DFT results

crystal; system; theory; remark; Bader charge of Mo (ground state) [e]; Bader charge of Mo (with the core hole, counting its charge) [e]
bare Mo(110); "surface Mo atom (bonded to 10 Mo, and to S of the adsorbate; level with the adsorbate-free surface's top heavy atom) beside intact adsorbed thiophene, coverage 0.89 per nm²"; r²SCAN on r²SCAN+rVV10 geometries; at best metastable, as a reacted form is lower; 0.20; -0.24